crystal; symmetry; system; method; minimum optical phonon frequency ω_min at the Γ point (imaginary modes negative) [cm-1]
FeCO3; R-3c; at 5 GPa; DFT (PBEsol); 166.1